Computed values

Compound  Symmetry  Case  Method  Remark  Result
Si2N2O  Cmc2_1  Bi incorporated on the Si sublattice (BiSi), total magnetization (μB): 0 for q = -1, 1 for q = -2  DD-r2SCAN  it has rearranged away from the named sites; one charge is never the lowest (negative U)  charge-state transition level (−2/−1) referenced to the VBM 6.93 eV; charge-state transition level (−2/−1) under the CBM 1.11 eV
Cu substituting for Ga near the a-Al2O3/a-InGa3Zn2O8 interface  -  4-coordinated site (all O) in amorphous InGa3Zn2O8, 0.4 Å away from interface 1  HISS  one site in one model; a metastable level in HSE06  thermodynamic charge-state transition energy (0/-1) measured from the valence band top of amorphous InGa3Zn2O8 1.50 eV
subsurface interstitial H under the ferromagnetic Ni(100) surface  -  1.8 H atoms/nm², most stable site 2.15 to 4.3 Å deep  r2SCAN+rVV10 on rescaled rev-vdW-DF2 geometries  -  absorption energy of H relative to ½ H2(g) (negative = exothermic) 0.11 eV
cadmium-doped InAlP2 (P-4m2) containing 6.8×10²⁰ cm⁻³ of substitutional Cd_In (6.25% of that sublattice)  -  ordered alloy supercell, periodic charge-neutral doping, pristine r2SCAN lattice constants, SOC not included  TASK on r2SCAN geometries  not checked against measurements  depth of E_F below the valence-band edge for rigid undoped-host bands with the same hole count 0.220 eV; electronic density of states at E_F from the undoped band structure, held rigid with the same number of valence band holes 6.5e+21 per eV per cm³
ZnInGaO4  R3m  Mn incorporated on the Zn sublattice (MnZn), orientationally averaged, ordered configuration, +3 charge state with 2 unpaired electrons, without scattering by free carriers  HSE06 (partly with r2SCAN force constants) + T-matrix and Boltzmann transport  the same calculation in r2SCAN missed its lab check on dopants that give free carriers; the defect's scattering is probably a little low; leaves out scattering by the defect's spin or reorientation; the real, disordered material conducts heat much less well  κ_ph (T = 300 K, n_def = 1 × 10¹⁷ cm⁻³) 24.6 W/(m·K); 300 K lattice thermal conductivity at a defect density of 1E18 cm-3 24.3 W/(m·K); lattice thermal conductivity at room temperature for a defect concentration of 1 × 10¹⁹ cm⁻³ 22.4 W/(m·K); κ_ph (T = 300 K, N_def = 1 × 10²⁰ cm⁻³) 16.0 W/(m·K); lattice thermal conductivity at room temperature for a defect concentration of 1 × 10²¹ cm⁻³ 8.65 W/(m·K)
bare monoclinic HfO2(-111)  -  N atom (in C4H12HfN2; bonded to 2 C and Hf) of the adsorbed product of the step Hf(NMe2)3* → Hf(NMe2)2* + NMe2* (earlier: Hf(NMe2)4 dissociates at its bond to NMe2), coverage 0.76 per nm²  PBEsol ΔSCF on r2SCAN+rVV10 geometries  not checked against measurements; the product may have lower forms  N 1s XPS chemical shift vs. N bonded to 2 C and one Hf in gaseous tetrakis(dimethylamido)hafnium -0.17 eV
first transition state in the aqueous cleavage of the Si-C bond of Si(OH)2F-CH2SiH3 (a cluster model of SiC or SiCO) by F⁻ with NH4⁺  -  3 further explicit waters, etchant at 1 mol/L, its parts already together, associative path; at this point: Si-F forms  B3LYP-D4/C-PCM  -  Si(central)–C(leaving) bond length 1.859 Å; magnitude of the unstable-mode frequency 123 1/cm; forming Si–F bond distance 2.208 Å; angle between the incoming and leaving groups at the reaction center 85 deg
Ge(100)-(2×1), with one H on each dimer atom  -  etch step (*Ge)2(*GeH)Ge• + C2F6(g) → (*Ge)2(*GeH)GeF + CF3(CF2)(g) (the dangling bond taking F from C2F6), 1.28 nm² cell  HSE06-D3(BJ)//r2SCAN+rVV10 with a ωB97M-V cluster correction  not checked against measurements  reactant adsorption energy (negative if bound) -0.21 eV; net energy change from isolated reactants to isolated products 0.61 eV; adsorbed product complex energy with respect to the isolated reactants 0.36 eV; desorption energy E_des of the volatile product 0.25 eV
gas-phase reaction MoCp2 + B(OH)(OSiH3)2 → MoH(OB(OSiH3)2)Cp2  -  second reactant: a molecular model of boron's hydroxyl; surface modeled: silica  transition-state theory with Eckart tunneling on r2SCAN-D4//ωB97X-D3(BJ)  not checked against measurements; needs a change of spin, so may be far slower; another path, which needs no crossing of spins, may set the rate  log10 of the singlet-channel high-pressure limiting rate coefficient in cm³ molecule⁻¹ s⁻¹ at 100 °C -19.4; log10 of the singlet-channel high-pressure limiting rate coefficient in cm³ molecule⁻¹ s⁻¹ at 200 °C -18.8; log10 of the singlet-channel high-pressure limiting rate coefficient in cm³ molecule⁻¹ s⁻¹ at 300 °C -18.4; log10 of the singlet-channel high-pressure limiting rate coefficient in cm³ molecule⁻¹ s⁻¹ at 400 °C -18.0
amorphous oxide of In and Ga in the atomic ratio 1:2  -  O atom (of a hydroxyl; neighbours Ga at 1.97 Å (which has 4 O), In at 2.21 Å (6 O), In at 2.42 Å (6 O); H at 0.995 Å; 1.0 Å from the defect) at interstitial H (charge +1; as a hydroxyl; nearest metals Ga at 2.3 Å, In at 2.6 Å, In at 2.6 Å, Ga at 2.7 Å and Ga at 2.7 Å)  HSE06 ΔSCF on r2SCAN geometries  a learned potential made the glass; without the cell's charged background, about 0.2 eV higher per unit of positive charge  O 1s chemical shift in binding energy, referenced to the average of all O sites in the defect-free film 1.26 eV
amorphous In-Ga-Zn oxide (In:Ga:Zn = 1:3:6)  -  Zn atom (bonded to 3 O and 1 H; to 4 O without the defect; 1.68 Å from the defect) at an O vacancy holding one H (charge +1; as H on metal; the missing O was bonded to 4 Zn; nearest metals Zn at 2.0 Å, Zn at 2.0 Å, Zn at 2.9 Å, Zn at 2.9 Å and Zn at 3.3 Å)  HSE06 on r2SCAN geometries  such values missed their lab check; a learned potential made the glass  ⁶⁷Zn quadrupolar coupling constant C_Q 20.1 MHz
Ta2Si  I4/mcm  freestanding 1.16-nm-thick (110)-oriented thin film, 11 atomic layers thick, terminated on each side by Ta 0.75 Å above the next Si plane before relaxation, current in the [1-1-1] direction at 300 K  r2SCAN  not checked against measurements  ballistic electrical conductance per unit transverse length 8.23 G₀/nm; Sharvin conductance per unit area 0.548 ×10¹⁵ S/m²; per-area ballistic conductance ratio (G/A)/(G/A)_bulk 1.20; σ/σ_bulk (same constant τ) 1.00
wurtzite GaN  P6_3mc  Zn incorporated on the Ga sublattice paired with Cd incorporated on the Ga sublattice (ZnGa–CdGa), N↑ − N↓ equivalent to 1 μB at q = -1 and 0 μB at q = -2, higher-lying local minimum at q = -2  HSE06  the pair isn't bound at some charges; such energies were too low in their lab check  vertical photoluminescence energy for electron capture at charge -1 1.51 eV; vertical optical ionization energy, electron to the conduction band, initial charge state -2 2.32 eV; vertical emission energy for radiative capture of a hole by the defect in charge state -2 0.89 eV; vertical photoionization energy for hole emission from charge state -1 1.70 eV
Si3N4 on Si(001)  -  N atom (bonded to 3 Si at 1.74 to 1.79 Å; 2.7 Å from the defect's centre; 0.4 Å into the Si from the interface) at an N vacancy with added 2 F (charge 0; spin moment 1 μB; at the interface) in a stack  HSE06 ΔSCF  atoms' shifts narrowly missed their lab check; one small model of the interface; the mean of any spin-split line  N 1s CLS vs. the same atom with the defect absent 0.00 eV
rhombohedral Bi2Se3  -  vanadium incorporated on the Bi sublattice, growth conditions chosen to minimise the dopant's formation energy, chemical potentials of -1.99 eV (V) and -0.54 eV (Bi) referenced to the elements  r2SCAN+rVV10 with HSE06 band edges  not checked against measurements  formation energy at the VBM for charge state +1 0.62 eV; formation energy at the VBM for charge state 0 0.72 eV; formation energy at the VBM for charge state -1 1.34 eV; E_form (E_F at midgap) 0.72 eV
monoclinic ZrO2  P21/c  Nb on Zr's site next to interstitial H, charge +1, spin 1/2, about C1 symmetry, nucleus: Zr with 7 O at 2.05 to 2.26 Å, 3.54 Å from the atom with the most spin  PBEsol on HSE06 geometries  hardly checked against measurements for such a metal; the isotropic part lacks core polarization  b(⁹¹Zr) (axial hf coupling, A∥ = a + 2b) -0.39 MHz